Simulation summary

1. tetragonal BaLaO$_2$Cl [P4mm]: r2SCAN+rVV10 minimum lanthanum–oxygen bond distance d$_{min}$ 2.32 Å, minimum barium–oxygen bond distance d$_{min}$ 2.61 Å, minimum lanthanum–chlorine bond distance d$_{min}$ 2.97 Å
2. monoclinic CsK$_2$NpO$_4$ [C2/m]: r2SCAN shifted to the HSE06 gap refractive index extrapolated to infinite wavelength 1.81, optical dielectric constant 3.27, refractive index at a wavelength of 589 nm 1.86, zero-frequency electronic birefringence Δn(0) 0.170, birefringence value (Δn) at λ = 589 nm 0.246, reciprocal dispersive power 15
3. tetragonal LaMg$_2$PtSn [I4mm]: DFT (r2SCAN) electric field gradient V$_{zz}$ at La 12.2 ×10²¹ V/m², electric field gradient asymmetry η at the lanthanum nucleus 0.00, unsigned quadrupole coupling constant (QCC) of La 60.6 MHz, highest-frequency La NQR line 13.0 MHz, electric field gradient V$_{zz}$ at Mg 0.92 ×10²¹ V/m², electric field gradient asymmetry η at the magnesium nucleus 0.61
4. triclinic Mn(PO$_4$)(OH) [P-1]: r2SCAN+U average Bader volume of Mn 6.5 Å^3, average Bader volume of H 1.7 Å^3, average Bader volume of P 2.7 Å^3, average Bader volume of O 13.8 Å^3
5. orthorhombic ScHf$_3$Co$_2$ [Pmc2$_1$]: DFT (r2SCAN) atomic volume 18.0 Å3/atom
6. orthorhombic FeCo$_3$ [Imma]: DFT (r2SCAN) saturation magnetisation μ_0M_s 2.23 T, spin polarisation at the Fermi level -59 %
7. orthorhombic LiMnVO$_4$ [Cmcm]: r2SCAN+U Mn 3d orbital occupancy per atom 5.1, centroid of the occupied Mn 3d PDOS (E$_{VBM}$ = 0) -2.31 eV, V 3d orbital occupancy per atom 2.9, centroid of the occupied V 3d PDOS (E$_{VBM}$ = 0) -4.39 eV, O 2p orbital occupancy per atom 5.0, centroid of the occupied O 2p PDOS (E$_{VBM}$ = 0) -3.57 eV
8. tetragonal Sr$_5$Zn$_2$Bi [I4/mcm]: DFT (r2SCAN) net spin magnetic moment including spin–orbit interaction 2.07 μB per formula unit